DFT results

Pb2GeSi5 (P3m1)
functional: PET-OMat-S (machine-learned potential)
Hill shear modulus: 31.08 GPa
Hill Young's modulus E<sub>H</sub>: 78.50 GPa
elastic constant C<sub>11</sub>: 95.60 GPa
elastic constant C<sub>12</sub>: 35.43 GPa
elastic constant C<sub>13</sub>: 29.88 GPa
elastic constant C<sub>33</sub>: 116.2 GPa